Computed values

Within PBEsol, BaAl4 in No. 139 (under biaxial strain of +1.5% in the (001) plane) is found to have a calculated bandgap of 0.00 eV.
Pd5AuBi in P4/mmm was studied in r²SCAN, where its volume equals 17.7 Å^3/atom.
BaSrHg2Sb2 in No. 164 was studied in PET-MAD-S 1.6 (machine-learned potential) (remark: without LO-TO splitting), where its highest Γ-point phonon frequency equals 108 cm⁻¹.
C10H10F6IN2P in No. 12 ((100) biaxial strain, ε_∥ = -1.5%, ε_⊥ = 0) was studied in rVV10 (remark: doubtful), where its direction-averaged hole mass m_h (harmonic mean) equals 1.556 m_e.
PdSnTeSe3 in No. 4 (under uniaxial strain of +2% in the [010] direction) was studied in PBEsol, where its volume equals 25.0 Å^3/atom.
Y2Ni4In3 in No. 164 was studied in PET-OMat-S (machine-learned potential), where its volume equals 18.1 Å^3/atom.
Y4CuZnGa2 in No. 166 was studied in r²SCAN, where its volume equals 22.3 Å^3/atom.
Within PBEsol, Ba2TiSnO6 in P4/mmm (on the lattice of Ba2ZrSnO6) is found to have a lowest ω_opt(Γ) (< 0 if imaginary) of -333.0 cm⁻¹, a ⟨ε_∞⟩ of 5.758 and a polarization-averaged long-wavelength refractive index of 2.400.
ZrMoSi2C4 in No. 156 (P3m1 chemical order, 10% hetero-pairs) was studied in AM05 (remark: doubtful: the average over energy may be far from the value at the Fermi level itself, and can even change the other way), where its electronic density of states near the Fermi level (within about 0.4 eV) equals 0.284 states/eV per atom.
VAu5Ag2 in No. 139 was studied in vdW-DF-C09, where its electronic density of states near the Fermi level (within about 0.2 eV) equals 0.692 states/eV per atom, its degree of spin polarisation around E_F equals 53.72 % and its largest local magnetic moment (spin contribution) equals 2.219 μ_B.
Within MACE-MPA-0 (machine-learned potential), Pt2Pd2Fe5 in No. 12 is found to have a lowest ω_opt(Γ) (< 0 if imaginary) of 87.99 cm⁻¹.
LiZrCoPb in No. 131 was studied in PBEsol, where its volume equals 16.0 Å^3/atom.
Au2InBi in No. 47 was studied in PBEsol (remark: without LO-TO splitting), where its highest Γ-point phonon frequency equals 119 cm⁻¹.
BeAl2P2 in No. 194 was studied in r²SCAN, where its electronic density of states near the Fermi level (within about 0.2 eV) equals 0.072 states/eV per atom.
Within PET-OMat-S (machine-learned potential), Hf2FeIr3 in Cmmm is found to have a lowest ω_opt(Γ) (< 0 if imaginary) of 72.33 cm⁻¹.
Within r²SCAN, CdHgZn2S4 in No. 121 (under uniaxial strain of +1% in the [001] direction) is found to have a volume of 22.5 Å^3/atom.
Within r²SCAN, MgZrF6 in P4/mmm (P4/mmm order with 33% unlike pairs) is found to have a total energy with respect to the Fm-3m-ordered phase of 288.7 meV per atom.
ScPtAuCu in Pmmm (on the lattice of ScPtNiCu) was studied in PBEsol+SOC, where its electronic density of states near the Fermi level (within about 0.2 eV) equals 0.579 states/eV per atom.
Co3AuAl4 in P3m1 was studied in rVV10, where its lowest ω_opt(Γ) (< 0 if imaginary) equals 36.74 cm⁻¹.
InY2Pd3 in No. 123 was studied in LDA, where its calculated bandgap equals 0.00 eV.
Within HSE06, Be2GeSiAs4 in No. 40 is found to have a volume of 19.2 Å^3/atom.
In8As7Sb in P-4m2 (+3.6% biaxial strain in the (001) plane, other dimensions held) was studied in HSE12 (remark: doubtful: the k-mesh, or the interpolation on it, may be too coarse), where its strain-induced change in total energy equals 31.05 meV per atom and its half-trace of the in-plane stress tensor (compression negative) equals 3.860 GPa.
Within HSE06, YUO4 in No. 123 ((001) biaxial strain, ε_∥ = +2.4%, ε_⊥ = 0) is found to have a net magnetization of 0.17 μB/atom.
Within CHGNet 0.3.0 (machine-learned potential), HfScIr2 in No. 131 (under uniaxial strain of +3.6% in the [100] direction) is found to have a volume of 17.4 Å^3/atom.